reduced-density amorphous InGaZnO4 (ρ = 5.53 g cm⁻³), Zn atom (bonded to 4 O at 1.90 to 2.09 Å), defect-free, quenched sample 8 by LAK on r²SCAN geometries (remark: such values missed their lab check; a learned potential made the glass) -> ⁶⁷Zn NQCC (C_Q) 35.9 MHz